Calculated properties

Within r²SCAN, Cs2SiAs2 (space group Ibam, no. 72) is found to have a formation energy per atom of -0.62 eV atom⁻¹.